r2SCAN on HSE06 geometries run on silicon, Cd_i, charge state +1, total spin 1/2, approximate point group Td (-43m) (remark: this charge is never the stable one; probably depends on the cell's size) finished: net spin on all the Cd atoms = 0.13 electrons, net spin on all the Si atoms = 0.87 electrons